Computed values

vdW-DF predicts that a (010) slab of monoclinic SnSi3CGe3 (space group Cm, monoclinic) (film thickness 3.8 Å) (remark: doubtful: it includes the strain energy of another functional's geometry) has a surface energy σ of 0.78 J m-2.